Simulation summary

HSE06 hybrid DFT run on tetragonal Ni2Rh3Ir (P4/mmm, #123) finished: computed band gap Eg = 0.00 eV
r2SCAN meta-GGA run on hexagonal CaRh3GaSn (P-6m2, #187) finished: computed band gap Eg = 0.00 eV
r2SCAN+U run on orthorhombic Cs2RbMnO4 (Imm2, #44) finished: computed band gap Eg = 2.32 eV
r2SCAN+rVV10 run on monoclinic Rb2TeSe4 (C2/m, #12) finished: computed band gap Eg = 1.14 eV
HSE06 hybrid DFT run on rhombohedral KNa3FeH6 (R-3m, #166) finished: computed band gap Eg = 2.70 eV
HSE06 hybrid DFT run on orthorhombic CsAuF4 (Immm, #71) finished: computed band gap Eg = 4.55 eV
HSE06 hybrid DFT run on C13H10N2O6S (P-1) finished: computed band gap Eg = 2.83 eV
r2SCAN meta-GGA run on YScSn (I4/mmm) finished: computed band gap Eg = 0.00 eV
HSE06 hybrid DFT run on rhombohedral CuMnCr2O6 (R3, #146) finished: computed band gap Eg = 1.92 eV
HSE06 hybrid DFT run on trigonal CrTeCl (P3m1, #156) finished: computed band gap Eg = 0.97 eV
HSE06 hybrid DFT run on Pd6Ag2S (Fm-3m) finished: computed band gap Eg = 0.00 eV
HSE06 hybrid DFT run on Rb2TlRhCl6 (Fm-3m) finished: computed band gap Eg = 2.44 eV
r2SCAN meta-GGA run on rhombohedral BaAgBe2Cl8 (R-3, #148) finished: computed band gap Eg = 0.00 eV
HSE06 hybrid DFT run on monoclinic TlCuCdS2 (P2/c, #13) finished: computed band gap Eg = 2.00 eV
r2SCAN meta-GGA run on orthorhombic Ag5ZnAl6 (Cmmm, #65) finished: computed band gap Eg = 0.00 eV
HSE06 hybrid DFT run on SrAu6Ge2 (C2/m) finished: computed band gap Eg = 0.00 eV
HSE06 hybrid DFT run on RbK3Ag2Sb2 (Pm) finished: computed band gap Eg = 1.69 eV
HSE06 hybrid DFT run on trigonal LiYbAlF6 (P-31c, #163) finished: computed band gap Eg = 2.95 eV
HSE06 hybrid DFT run on cubic K4AgNp3O12 (Im-3m, #229) finished: computed band gap Eg = 2.35 eV
r2SCAN+U+rVV10 run on monoclinic TlYCrBr6 (C2, #5) finished: computed band gap Eg = 1.40 eV
HSE06 hybrid DFT run on monoclinic K2Li2PdO4 (C2/m, #12) finished: computed band gap Eg = 2.60 eV
r2SCAN meta-GGA run on NaAs (P21/c) finished: computed band gap Eg = 0.90 eV
HSE06 hybrid DFT run on Cs4NpBr7 (C2/m) finished: computed band gap Eg = 3.49 eV
HSE06 hybrid DFT run on tetragonal CaSnSe2F (P4/nmm, #129) finished: computed band gap Eg = 0.00 eV
r2SCAN meta-GGA run on tetragonal Sr2NiGa3Ge4 (P-4m2, #115) finished: computed band gap Eg = 0.00 eV
HSE06 hybrid DFT run on trigonal HfTi2C3 (P-3m1, #164) finished: computed band gap Eg = 0.00 eV
r2SCAN meta-GGA run on hexagonal KMnAlH6 (P-6m2, #187) finished: computed band gap Eg = 0.83 eV
HSE06 hybrid DFT run on triclinic AgTi4(PO4)6 (P-1, #2) finished: computed band gap Eg = 1.21 eV
HSE06 hybrid DFT run on rhombohedral CoRuF6 (R-3, #148) finished: computed band gap Eg = 2.39 eV
r2SCAN meta-GGA run on hexagonal Ti6Ge2Sb (P-62m, #189) finished: computed band gap Eg = 0.00 eV
HSE06 hybrid DFT run on wurtzite CdS finished: computed band gap Eg = 2.23 eV [measured: band gap 2.5 eV (wurtzite, bulk)]
HSE06 hybrid DFT run on spinel MgRh2O4 finished: computed band gap Eg = 3.10 eV